Q: What does r2SCAN+rVV10 give for CsSmCdTe3 (Cmcm)?
A: The high-frequency edge of the phonon DOS is 170 1/cm, the frequency of the uppermost LO branch as q → 0 is 170 1/cm, the mean phonon frequency is 88 1/cm, the Debye temp. (from avg. phonon frequency) is 169 K, the largest phonon DOS gap is 0 1/cm and the zero-point vibrational energy is 16.4 meV per atom.

Q: What does r²SCAN give for Cu3MoS4 (P-43m)?
A: The high-frequency edge of the phonon DOS is 422 1/cm, the mean phonon frequency is 200 1/cm, the Debye temp. (from avg. phonon frequency) is 384 K, the largest phonon DOS gap is 94 1/cm, the zero-point vibrational energy is 37.2 meV per atom and the mass-specific isochoric heat capacity at 298 K is 0.437 J g⁻¹ K⁻¹.

Measurements on V2O3 (α-Al2O3 type (trigonal), R-3c) find a Debye temperature of 625.2 K (single crystal, 298 K, from elastic constants, from Hill average moduli, ultrasonic pulse).
Task: estimate the r2SCAN+U result for monoclinic vanadium trioxide.
Answer: high-frequency edge of the phonon DOS 697 1/cm, frequency of the uppermost LO branch as q → 0 697 1/cm, mean phonon frequency 389 1/cm, Debye temp. (from avg. phonon frequency) 746 K, largest phonon DOS gap 0 1/cm and zero-point vibrational energy 72.3 meV per atom

Q: What does r2SCAN+U give for Sr3Mn2TiO9 (P-3m1)?
A: The high-frequency edge of the phonon DOS is 820 1/cm, the mean phonon frequency is 337 1/cm, the Debye temp. (from avg. phonon frequency) is 646 K, the largest phonon DOS gap is 154 1/cm, the zero-point vibrational energy is 62.6 meV per atom and the mass-specific isochoric heat capacity at 298 K is 0.522 J g⁻¹ K⁻¹.

Task: estimate the r2SCAN+rVV10 result for CrAsS3 (Pnma).
Answer: high-frequency edge of the phonon DOS 394 1/cm, mean phonon frequency 233 1/cm, Debye temp. (from avg. phonon frequency) 447 K, largest phonon DOS gap 0 1/cm, zero-point vibrational energy 43.3 meV per atom and mass-specific isochoric heat capacity at 298 K 0.496 J g⁻¹ K⁻¹

Measurements on PtAs2 (Pa-3) find a Debye temperature of 325 K (approximate).
Q: What does r²SCAN give for sperrylite (platinum diarsenide)?
A: The high-frequency edge of the phonon DOS is 300 1/cm, the mean phonon frequency is 193 1/cm, the Debye temp. (from avg. phonon frequency) is 371 K, the largest phonon DOS gap is 15 1/cm, the zero-point vibrational energy is 35.9 meV per atom and the mass-specific isochoric heat capacity at 298 K is 0.200 J g⁻¹ K⁻¹.

Task: estimate the r²SCAN result for CaFeOSe (Cmc21).
Answer: high-frequency edge of the phonon DOS 612 1/cm, frequency of the uppermost LO branch as q → 0 612 1/cm, mean phonon frequency 229 1/cm, Debye temp. (from avg. phonon frequency) 439 K, largest phonon DOS gap 49 1/cm and zero-point vibrational energy 42.5 meV per atom

Q: What does r2SCAN+rVV10 give for Rb2PtAs2 (Cmcm)?
A: The high-frequency edge of the phonon DOS is 293 1/cm, the mean phonon frequency is 106 1/cm, the Debye temp. (from avg. phonon frequency) is 204 K, the largest phonon DOS gap is 65 1/cm, the zero-point vibrational energy is 19.8 meV per atom and the mass-specific isochoric heat capacity at 298 K is 0.235 J g⁻¹ K⁻¹.

Task: estimate the r²SCAN result for Li4(OH)3Cl (P2_1/m).
Answer: high-frequency edge of the phonon DOS 3798 1/cm, frequency of the uppermost LO branch as q → 0 3798 1/cm, mean phonon frequency 710 1/cm, Debye temp. (from avg. phonon frequency) 1362 K, largest phonon DOS gap 2951 1/cm and zero-point vibrational energy 132.0 meV per atom

Task: estimate the r²SCAN result for YBiRuO6 (P-31c) (remark: has imaginary modes; may be too low, without LO-TO splitting).
Answer: high-frequency edge of the phonon DOS 582 1/cm

Q: What does r2SCAN+rVV10 give for HgZn3Se4 (Pmn2_1)?
A: The high-frequency edge of the phonon DOS is 244 1/cm, the frequency of the uppermost LO branch as q → 0 is 244 1/cm, the mean phonon frequency is 142 1/cm, the Debye temp. (from avg. phonon frequency) is 272 K, the largest phonon DOS gap is 0 1/cm and the zero-point vibrational energy is 26.4 meV per atom.

Task: estimate the r²SCAN result for AgPd(SO4)2 (C2/m) (remark: may be too low, without LO-TO splitting).
Answer: high-frequency edge of the phonon DOS 1260 1/cm